Relaxed structures from a DFT study of P on B's site at the As core of the 30° Shockley partial in BAs (F-43m)

They can include metastable forms and reference structures, such as a clean host or a free molecule. Learned potentials proposed many of the starting structures, and made any amorphous part.

The defect in the dipole's cell (As288B287P, charge -2), relaxed in r2SCAN:
576
Lattice="18.0959 -16.6167 0.8433 17.1672 16.6167 -0.6945 0 0 13.5337" pbc="T T T"
As 10.564 7.953 -0.253
B 10.579 5.855 -0.213
B 12.539 8.638 -0.157
B 24.263 8.661 -0.212
As 14.542 5.174 -0.095
As 20.406 5.184 -0.087
B 16.494 5.868 -0.08
B 22.342 5.887 -0.135
As 16.473 7.94 -0.098
As 22.325 7.951 -0.147
B 18.427 8.631 -0.097
As 12.549 10.72 -0.143
As 18.433 10.703 -0.078
B 14.524 11.399 -0.084
B 20.386 11.395 -0.1
As 12.67 2.396 -0.022
As 18.523 2.415 -0.007
P 8.433 2.941 -0.046
B 14.609 3.1 -0.028
B 20.453 3.115 -0.039
As 14.569 13.473 -0.02
As 20.42 13.467 -0.05
B 16.542 14.167 0.001
As 16.678 -0.352 0.102
B 12.77 0.321 0.121
B 18.604 0.342 0.076
As 14.825 -3.12 0.207
B 22.656 -2.407 0.225
As 10.841 -0.387 0.192
B 10.93 -2.455 0.271
As 24.706 -5.855 0.377
B 9.039 -5.219 0.409
As 9.008 -3.159 0.406
As 26.685 -3.02 0.423
As 7.094 -5.905 0.498
B 26.68 -5.135 0.473
B 5.202 -2.463 0.603
As 5.303 -0.377 0.714
B 28.704 -2.377 0.773
B 3.378 0.334 0.788
As 34.757 -0.355 0.96
B 32.844 0.351 1.011
As 3.511 2.422 0.966
B 5.491 3.093 0.996
As 5.584 5.176 1.115
As 28.847 -0.296 1.151
B 29.108 3.186 1.29
As 29.136 5.235 1.319
B 7.57 5.864 1.327
B 25.253 5.922 1.442
As 25.242 7.972 1.448
B 9.567 8.658 1.4
As 27.177 2.525 1.484
As 11.601 5.156 1.532
As 23.325 5.201 1.542
B 23.363 3.133 1.585
As 17.483 5.177 1.622
B 13.553 5.869 1.579
B 19.426 5.871 1.606
As 13.53 7.945 1.552
As 19.404 7.94 1.591
B 15.492 8.634 1.59
B 21.349 8.633 1.558
As 15.5 10.708 1.609
As 21.35 10.697 1.576
B 17.462 11.398 1.623
B 21.537 0.351 1.734
As 15.605 2.41 1.693
As 21.441 2.424 1.652
B 11.78 3.085 1.695
B 17.54 3.106 1.676
As 17.501 13.471 1.679
B 19.459 14.166 1.666
As 15.778 -14.174 1.844
B 17.732 -13.475 1.828
As 13.769 -0.363 1.82
As 19.608 -0.348 1.77
As 25.396 -0.294 1.754
B 15.697 0.337 1.784
As 9.942 2.276 1.756
As 17.788 -11.403 1.893
B 19.751 -10.713 1.905
As 19.773 -8.639 1.938
B 15.864 -7.943 1.941
As 15.851 -5.876 1.935
B 17.798 -5.184 1.922
As 17.756 -3.114 1.879
B 13.843 -2.434 1.897
B 19.7 -2.42 1.874
B 9.89 0.247 1.912
B 13.91 -10.696 1.951
As 13.918 -8.634 1.973
B 21.738 -7.95 1.98
As 21.735 -5.872 1.97
B 11.949 -5.205 1.992
B 23.698 -5.173 2.035
As 11.913 -3.14 1.959
As 23.667 -3.093 1.967
B 25.619 -2.358 2.022
As 25.687 -8.654 2.143
B 10.024 -7.966 2.069
As 10.012 -5.913 2.075
As 27.677 -5.858 2.212
B 6.125 -5.233 2.219
B 8.068 -2.51 2.151
B 27.163 0.572 2.171
As 6.141 -3.178 2.259
B 29.664 -5.195 2.379
As 29.703 -3.114 2.45
B 6.286 0.328 2.413
B 31.705 -2.442 2.523
As 8.1 -0.517 2.546
As 2.386 -0.357 2.471
B 0.46 0.346 2.527
As 31.893 -0.356 2.688
As 6.573 2.386 2.674
B 30.019 0.348 2.771
As 30.072 2.452 2.921
B 28.166 5.929 3.03
B 8.648 3.001 3.141
B 26.205 3.292 3.136
As 8.598 5.117 3.052
As 26.206 5.297 3.13
As 10.56 7.945 3.127
B 10.568 5.848 3.167
B 22.348 5.88 3.247
As 22.326 7.943 3.237
B 12.533 8.636 3.225
B 24.269 8.634 3.172
As 12.545 10.721 3.243
As 24.326 2.461 3.28
B 20.461 3.111 3.345
As 14.552 5.174 3.295
As 20.41 5.181 3.296
B 16.499 5.87 3.307
As 16.475 7.941 3.286
B 18.428 8.632 3.287
As 18.433 10.703 3.305
B 14.521 11.4 3.303
B 20.385 11.395 3.284
As 20.416 13.468 3.333
B 24.362 0.37 3.393
As 12.732 2.397 3.394
As 18.531 2.415 3.38
B 14.651 3.102 3.39
As 14.562 13.475 3.369
B 16.536 14.167 3.389
As 18.686 -14.179 3.505
B 20.658 -13.484 3.516
As 16.693 -0.353 3.483
As 22.48 -0.335 3.463
B 12.808 0.315 3.518
B 18.625 0.342 3.457
B 14.837 -13.465 3.563
As 14.874 -11.396 3.62
As 20.726 -11.41 3.592
B 16.824 -10.706 3.597
B 22.708 -10.73 3.649
As 16.839 -8.636 3.626
B 18.793 -7.946 3.627
As 18.783 -5.875 3.621
B 14.871 -5.189 3.629
B 20.738 -5.185 3.642
As 14.832 -3.121 3.59
As 20.696 -3.113 3.591
B 16.769 -2.424 3.561
B 22.642 -2.406 3.613
As 10.893 -0.424 3.599
As 11.002 -8.642 3.74
As 22.728 -8.645 3.686
B 12.944 -7.947 3.678
As 12.931 -5.887 3.673
B 10.948 -2.486 3.676
B 24.701 -7.949 3.798
As 24.709 -5.855 3.762
B 9.052 -5.266 3.804
As 9.031 -3.223 3.802
As 26.7 -3.033 3.8
As 7.098 -5.928 3.883
B 26.687 -5.14 3.854
B 5.197 -2.455 3.982
B 27.225 0.567 3.994
B 28.732 -2.393 4.135
As 5.275 -0.356 4.087
B 3.365 0.344 4.177
As 3.554 2.429 4.343
As 34.74 -0.355 4.363
As 28.979 -0.319 4.411
B 32.818 0.349 4.419
B 5.576 3.106 4.385
As 5.599 5.181 4.506
B 29.125 3.195 4.637
As 27.208 2.517 4.713
As 29.141 5.239 4.689
B 7.588 5.843 4.688
B 9.566 8.657 4.78
As 9.658 2.336 4.932
As 11.574 5.155 4.901
As 23.323 5.2 4.936
B 25.251 5.92 4.856
As 13.522 7.939 4.933
As 25.242 7.967 4.854
B 21.347 8.627 4.941
As 25.525 -0.279 5.014
As 21.438 2.424 5.046
B 11.632 3.073 4.998
B 23.358 3.133 4.977
As 17.486 5.177 5.008
B 13.539 5.86 4.959
B 19.428 5.87 4.989
As 19.403 7.937 4.974
B 15.487 8.628 4.972
As 15.498 10.702 4.991
As 21.345 10.689 4.958
B 17.46 11.393 5.006
B 19.454 14.165 5.047
B 21.52 0.351 5.143
As 15.626 2.41 5.088
B 17.555 3.106 5.071
As 17.499 13.466 5.061
As 15.771 -14.175 5.233
B 17.729 -13.475 5.214
As 13.796 -0.367 5.205
As 19.599 -0.349 5.173
B 15.717 0.336 5.17
As 17.788 -11.403 5.276
B 13.912 -10.693 5.329
B 19.753 -10.711 5.287
As 19.774 -8.636 5.321
B 15.864 -7.942 5.323
As 15.851 -5.876 5.319
B 17.797 -5.184 5.306
As 11.93 -3.158 5.349
As 17.756 -3.115 5.265
As 23.68 -3.081 5.345
B 13.856 -2.44 5.284
B 19.698 -2.421 5.261
B 9.854 0.282 5.264
As 13.919 -8.633 5.355
B 21.742 -7.949 5.363
As 21.739 -5.868 5.352
B 11.958 -5.221 5.383
B 23.705 -5.165 5.416
B 25.644 -2.345 5.386
As 25.696 -8.671 5.518
B 10.031 -7.987 5.458
As 10.027 -5.946 5.462
B 8.063 -2.575 5.533
As 27.674 -5.857 5.597
B 6.118 -5.247 5.597
As 6.123 -3.194 5.638
B 29.656 -5.19 5.767
As 29.689 -3.104 5.844
As 8.062 -0.564 5.818
As 2.377 -0.357 5.849
B 6.241 0.325 5.807
B 31.684 -2.435 5.913
B 0.468 0.348 5.904
As 31.793 -0.343 6.099
As 6.532 2.387 6.112
B 29.846 0.383 6.191
As 30.018 2.466 6.308
As 8.576 5.125 6.441
B 28.176 5.905 6.415
B 8.575 3.018 6.503
B 26.267 3.119 6.509
As 26.242 5.202 6.508
B 10.556 5.844 6.548
As 10.554 7.942 6.507
B 22.343 5.882 6.633
As 22.323 7.944 6.621
B 12.529 8.631 6.606
B 24.262 8.646 6.555
As 12.544 10.715 6.622
B 24.513 0.382 6.741
As 12.646 2.395 6.731
As 24.35 2.443 6.656
B 14.597 3.102 6.744
B 20.459 3.113 6.734
As 14.537 5.174 6.672
As 20.407 5.182 6.682
B 16.492 5.866 6.688
As 16.47 7.938 6.669
B 18.424 8.628 6.67
As 18.428 10.699 6.689
B 14.52 11.396 6.682
B 20.379 11.388 6.667
As 14.564 13.471 6.745
As 20.404 13.46 6.715
As 22.562 -0.336 6.824
B 18.612 0.341 6.847
As 18.532 2.415 6.769
B 16.535 14.165 6.766
As 18.695 -14.177 6.878
B 14.806 -13.47 6.946
B 20.674 -13.479 6.888
B 16.769 -2.426 6.948
As 16.689 -0.355 6.874
B 12.813 0.324 6.879
As 14.863 -11.399 7.003
As 20.728 -11.406 6.973
B 16.816 -10.707 6.978
B 22.708 -10.728 7.032
As 16.836 -8.635 7.008
B 18.791 -7.944 7.009
As 18.784 -5.872 7.004
B 14.872 -5.193 7.015
B 20.741 -5.181 7.023
As 14.834 -3.125 6.977
As 20.703 -3.107 6.972
B 10.945 -2.472 7.039
B 22.656 -2.406 6.992
As 10.907 -0.386 6.951
As 11.004 -8.661 7.128
As 22.729 -8.644 7.068
B 12.945 -7.958 7.065
As 12.934 -5.896 7.062
As 24.709 -5.857 7.144
B 24.704 -7.957 7.173
B 9.059 -5.296 7.172
B 26.681 -5.134 7.239
As 9.047 -3.269 7.17
As 26.686 -3.02 7.189
As 7.094 -5.926 7.263
B 5.18 -2.467 7.363
B 28.704 -2.376 7.54
As 5.224 -0.364 7.475
B 3.326 0.346 7.561
As 34.743 -0.357 7.721
As 3.519 2.431 7.732
B 32.835 0.351 7.773
B 5.534 3.103 7.793
As 28.847 -0.296 7.918
As 5.583 5.183 7.895
B 29.107 3.185 8.058
As 29.135 5.234 8.089
B 7.573 5.847 8.077
B 25.254 5.918 8.21
As 25.243 7.966 8.216
B 9.563 8.654 8.161
As 9.637 2.349 8.305
As 27.176 2.525 8.253
As 11.566 5.161 8.281
As 23.326 5.199 8.311
B 13.532 5.862 8.342
As 13.518 7.94 8.316
B 21.346 8.627 8.324
As 21.345 10.689 8.34
As 21.446 2.423 8.422
B 11.607 3.083 8.373
B 17.533 3.106 8.445
B 23.366 3.132 8.354
As 17.479 5.176 8.389
B 19.424 5.869 8.373
As 19.401 7.936 8.358
B 15.483 8.628 8.356
As 15.493 10.704 8.376
B 17.455 11.393 8.39
As 17.491 13.466 8.445
B 19.445 14.161 8.431
As 19.61 -0.349 8.54
As 25.397 -0.294 8.521
B 21.54 0.351 8.503
As 15.59 2.41 8.456
As 15.766 -14.173 8.6
B 17.714 -13.472 8.577
As 17.758 -3.115 8.649
B 19.702 -2.421 8.643
As 8.063 -0.566 8.577
As 13.78 -0.361 8.588
B 9.891 0.299 8.615
B 15.702 0.338 8.553
As 17.782 -11.401 8.653
B 13.91 -10.698 8.719
B 19.745 -10.707 8.664
As 13.918 -8.637 8.743
As 19.77 -8.634 8.701
B 15.864 -7.944 8.709
B 21.736 -7.945 8.742
As 15.852 -5.877 8.705
As 21.734 -5.869 8.734
B 17.799 -5.185 8.69
As 11.922 -3.143 8.726
As 23.667 -3.092 8.732
B 13.85 -2.435 8.664
B 10.031 -7.986 8.839
As 10.025 -5.943 8.847
B 11.953 -5.212 8.76
B 23.697 -5.172 8.798
B 25.619 -2.358 8.789
As 25.69 -8.668 8.902
B 8.072 -2.575 8.862
B 27.163 0.572 8.94
As 27.676 -5.86 8.977
B 6.12 -5.245 8.979
As 6.127 -3.193 9.014
B 29.662 -5.197 9.145
As 29.702 -3.116 9.217
As 2.35 -0.362 9.235
B 6.285 0.303 9.162
B 31.704 -2.443 9.29
B 0.435 0.346 9.288
As 31.892 -0.357 9.455
B 30.018 0.347 9.539
As 6.498 2.373 9.489
As 30.071 2.452 9.688
As 8.567 5.127 9.822
B 28.167 5.929 9.803
B 8.536 3.021 9.89
B 26.208 3.292 9.906
As 26.207 5.297 9.9
B 10.55 5.844 9.932
As 10.551 7.943 9.892
B 24.269 8.636 9.938
As 24.329 2.462 10.049
B 22.348 5.88 10.014
As 22.326 7.943 10.003
B 12.527 8.633 9.993
As 12.542 10.719 10.01
B 20.379 11.389 10.049
As 12.63 2.396 10.115
As 18.527 2.414 10.144
B 14.584 3.102 10.126
B 20.46 3.111 10.111
As 14.533 5.174 10.055
As 20.41 5.181 10.063
B 16.488 5.866 10.071
As 16.469 7.938 10.052
B 18.423 8.628 10.053
As 18.428 10.699 10.071
B 14.518 11.397 10.071
As 14.561 13.474 10.137
As 20.407 13.458 10.094
As 18.65 -14.177 10.247
B 20.597 -13.474 10.247
As 22.481 -0.336 10.232
B 18.622 0.342 10.226
B 24.363 0.37 10.161
B 16.534 14.166 10.158
B 14.835 -13.465 10.328
B 16.767 -2.424 10.329
As 10.864 -0.382 10.33
As 16.689 -0.352 10.254
B 12.78 0.323 10.26
As 14.873 -11.397 10.387
As 20.705 -11.403 10.35
B 16.822 -10.706 10.362
B 22.685 -10.715 10.408
As 16.838 -8.636 10.393
As 22.718 -8.636 10.447
B 12.945 -7.947 10.447
B 18.792 -7.945 10.393
As 12.93 -5.885 10.444
As 18.783 -5.875 10.389
B 14.87 -5.188 10.397
B 20.738 -5.184 10.409
As 14.829 -3.119 10.36
As 20.697 -3.113 10.358
B 10.933 -2.461 10.416
B 22.643 -2.407 10.38
As 11.003 -8.642 10.516
As 24.707 -5.854 10.524
B 9.051 -5.261 10.547
As 9.028 -3.216 10.546
B 24.694 -7.948 10.55
As 7.098 -5.925 10.646
B 26.686 -5.141 10.619
As 26.7 -3.034 10.567
B 5.183 -2.474 10.739
As 5.248 -0.388 10.842
B 27.226 0.567 10.763
B 28.732 -2.394 10.902
B 3.338 0.338 10.917
As 34.737 -0.356 11.134
As 3.439 2.431 11.062
B 5.375 3.111 11.076
As 28.98 -0.32 11.18
B 32.816 0.348 11.189
As 5.551 5.183 11.256
B 29.129 3.194 11.408
B 7.553 5.86 11.438
As 27.211 2.517 11.483
As 29.142 5.239 11.46
B 9.562 8.654 11.547
B 25.251 5.926 11.624
As 25.241 7.975 11.623
As 9.667 2.321 11.659
B 23.358 3.135 11.744
As 11.57 5.163 11.666
As 23.323 5.203 11.703
B 13.537 5.862 11.727
As 13.522 7.94 11.7
As 19.403 7.939 11.739
B 15.487 8.628 11.739
B 21.348 8.632 11.706
As 21.348 10.696 11.723
As 25.526 -0.279 11.782
As 15.597 2.41 11.833
As 21.437 2.425 11.812
B 11.616 3.089 11.785
B 17.535 3.105 11.822
As 17.48 5.177 11.77
B 19.425 5.87 11.754
As 15.499 10.703 11.759
B 17.461 11.393 11.773
As 17.503 13.467 11.829
B 19.461 14.164 11.815
As 8.015 -0.516 11.878
As 19.598 -0.348 11.94
B 15.693 0.338 11.931
B 21.519 0.351 11.91
As 15.767 -14.175 11.999
B 17.721 -13.476 11.977
As 17.783 -11.403 12.043
As 17.754 -3.114 12.032
B 13.841 -2.432 12.046
B 19.697 -2.421 12.028
As 13.762 -0.359 11.97
B 9.858 0.281 12.016
B 13.914 -10.693 12.098
B 19.745 -10.71 12.054
As 13.92 -8.633 12.124
As 19.771 -8.636 12.088
B 15.865 -7.942 12.092
B 21.737 -7.945 12.129
As 15.851 -5.876 12.087
As 21.738 -5.867 12.119
B 11.947 -5.202 12.143
B 17.797 -5.184 12.074
As 11.91 -3.135 12.11
As 23.68 -3.081 12.111
B 10.024 -7.964 12.228
As 10.012 -5.911 12.233
B 23.704 -5.166 12.181
B 8.061 -2.508 12.25
B 25.645 -2.346 12.153
As 25.679 -8.656 12.278
As 27.672 -5.858 12.364
B 6.122 -5.232 12.361
As 6.135 -3.177 12.396
B 29.656 -5.191 12.535
B 6.254 0.294 12.545
As 29.69 -3.105 12.612
As 2.393 -0.359 12.619
B 31.686 -2.436 12.682
B 0.477 0.345 12.674
As 6.229 2.356 12.714
As 31.797 -0.343 12.87
B 29.849 0.382 12.961
As 30.023 2.465 13.079
As 8.572 5.274 13.19
B 28.174 5.913 13.181
B 26.267 3.122 13.276
As 26.242 5.206 13.274
As 24.349 2.444 13.422
B 24.513 0.382 13.508
As 18.682 -14.179 13.649
As 22.562 -0.336 13.591
B 14.814 -13.471 13.719
B 20.644 -13.483 13.656
As 20.717 -11.41 13.741
B 16.819 -10.709 13.748
As 20.703 -3.108 13.739
B 16.762 -2.424 13.712
As 14.865 -11.399 13.773
B 22.694 -10.726 13.797
As 16.837 -8.637 13.777
As 22.722 -8.643 13.834
B 12.942 -7.95 13.829
B 18.793 -7.946 13.778
As 12.926 -5.886 13.825
As 18.785 -5.873 13.772
B 14.867 -5.189 13.779
B 20.741 -5.182 13.792
As 10.999 -8.648 13.894
B 24.697 -7.952 13.942
